crystal & system & theory & remark & result \\
\hline
(111) face of bare iridium & ordered monolayer of the amine C10H6F17N (R-NH2 → RNH2*, R = 1H,1H,2H,2H-perfluorodecyl), 2.24 × 10¹⁴ molecules/cm², 1 per cell & rev-vdW-DF2 & not checked against measurements; a thicker slab probably binds a little more strongly & grafting energy per molecule from the vapour onto the ungrafted surface (favourable when negative) -2.02 eV; energy change per unit area on reaction of the gas with the uncoated surface (negative if energy is released) -4.5 eV/nm² \\
amorphous Zr2Al2O7 & reaction Zr-O + H2 → Zr-H + H-O of one molecule with one Zr-O bond, at one 2.21 Å bond picked as typical, with the attacked Zr bonded to 7 O, and the leaving O to 2 Al and 1 Zr at angles of 97° and 139° to the bond & r2SCAN on r2SCAN+rVV10 geometries & the same calculation in r2SCAN+rVV10 missed its lab check on reaction energies; a learned potential made the glass; other bonds change too; the search is unsure in glasses with a metal; the attacked bond doesn't fully break & energy of the product minus that of the free molecule plus the empty glass 2.14 eV \\